DFT results

Compound & Space group & System & Theory & Remark & Specific surface energy [J/m2] \\
\hline
(010)-oriented monoclinic Bi$_{4}$S$_{3}$Te$_{3}$ surface & Cm, #8 & film thickness 6.3 Å & LDA & doubtful: it includes the strain energy of another functional's geometry & 0.69 \\